Mg2Au3AgHg3 in Cm, monoclinic | PBEsol | mean nearest-neighbour (NN) distance of silver for a coordination number of 12 2.940 Å | mean nearest-neighbour (NN) distance of mercury for a coordination number of 12 2.971 Å
Pd4AgAu3Zn2 in Amm2 | r2SCAN | mean nearest-neighbour (NN) distance of silver for a coordination number of 12 2.889 Å